Computed values

At the rev-vdW-DF2 level, cyclo[CCHCHCHCHCHCHCH] adsorbed on Al-terminated θ-CuAl2(001) (remark: this method missed its lab check) shows a formation energy (reference species: CH4(g), H2(g)) of 8.94 eV.

According to r2SCAN + harmonic transition-state theory, a regular Si-O bond near the interface of monoclinic HfO2(001) on amorphous SiO2 (0.6 Å into the amorphous SiO2 from interface 1, total charge 0, reaction: Si-O + H2 → Si-H + H-O) (remark: one path at one site in one model; the bonds that change differ from those named; may include a change elsewhere in the stack; more than one step, with one saddle converged; only H's modes are counted, with one too many at the saddle; no tunnelling; not checked against measurements) has a k_H/k_D for the forward reaction at 125 °C of 0.4, a k_H/k_D for the forward reaction at 400 °C of 0.8, a reverse H/D kinetic isotope effect at 125 °C of 1.2 and a reverse H/D kinetic isotope effect at 400 °C of 1.1.